First-principles data

DFT (LDA) predicts that In3Ga3SbAs5 in Pmm2 (remark: doubtful: it includes the strain energy of another functional's geometry) has a formation enthalpy of -0.20 eV/atom.